First-principles data

| formula | system | functional | remark | harmonic vibrational wavenumber ν̃ [cm^-1] |
|---|---|---|---|---|
| α-cristobalite SiO2(101) with 4.9 single silanols per nm² | band of the O-H stretch of OH bonded to Hf (the 3rd highest in wavenumber of 3 such; one mode per cell) at the reacting site before the step Hf-O-H* + InMe3 → Hf-O-InMe2* + CH4 (earlier: HfCl4 binds at O-H and loses Cl as HCl, then H2O replaces the grafted group's Cl with OH, releasing HCl (three times)), 1.6 nm² cell | rev-vdW-DF2 | such values missed their lab check in r2SCAN+rVV10 | 3683 |